First-principles data

Q: What does r2SCAN give for cubic In1 Nb1 Ti2 (Fm-3m)?
A: The formation energy per atom is -0.2 eV atom⁻¹.

Task: estimate the r2SCAN result for monoclinic Be2 Cu1 Pt1 (P2₁).
Answer: calculated E_gap 0.0 eV

Task: estimate the r2SCAN with independent particles and HSE06's gap, at 1064 nm result for tetragonal Cl1 H2 I1 Sr2 (P4mm) (gap: HSE06, wavelength: 1064, thickness: 500).
Answer: index of refraction at λ = 1064 nm (if hν is below the direct bandgap) 1.91 and birefringence at 1064 nm (if below the direct band gap) 0.000

Task: estimate the r2SCAN+rVV10 result for alpha-gallium germanium telluride.
Answer: volume per atom 28 Å³ per atom

Q: What does r2SCAN give for LuZnF5 (Cm)?
A: The calculated E_gap is 5.5 eV.

Task: estimate the r2SCAN result for trigonal Au1 Li5 N2 (P-3m1).
Answer: formation energy per atom -0.4 eV atom⁻¹

Q: What does r2SCAN, of the electrons alone, at long wavelengths give for orthorhombic disodium peroxide (Immm)?
A: The linear birefringence is 0.149 and the refractive index n is 1.511.

Task: estimate the DD-r2SCANH with spin-orbit coupling result for elpasolite Cs2NaYF6 (Fm-3m).
Answer: DD-r²SCANH direct–fundamental gap difference Eg,dir − Eg 0.00 eV

Task: estimate the HSE06 result for monoclinic Ag1 Mo1 Nb1 O6 (Cm).
Answer: calculated direct band gap 2.41 eV

Task: estimate the r2SCAN+rVV10 result for tetragonal lead dichloride (P4/nmm) (non-spin-polarized).
Answer: formation energy per atom -1.4 eV atom⁻¹
Experimentally, PbCl2 (orthorhombic, Pnma) has a formation enthalpy of -359 kJ/mol, or -1.24 eV/atom.

Task: estimate the r2SCAN result for cubic Ca1 Lu1 Pd2 (Fm-3m).
Answer: ρph(300 K) along the best-conducting direction (r2SCAN) 7.17 micro-ohm cm, maximum-to-minimum directional resistivity ratio from the r²SCAN functional 1, Ziman resistivity ρe-ph at T = 77 K (r²SCAN) 1.54 micro-ohm cm, phonon-limited temperature coefficient of resistivity α (r2SCAN, 300 K) 0.343 % per K, Drude momentum relaxation time at T = 300 K calculated with r²SCAN 17.3 fs and ħω_p (r²SCAN) 6.28 eV

Task: estimate the PBEsol, from the optical spectrum result for HfTiCCl2 (P21/m) (wavelength: 633, thickness: 10).
Answer: free-carrier plasma energy 2.21 eV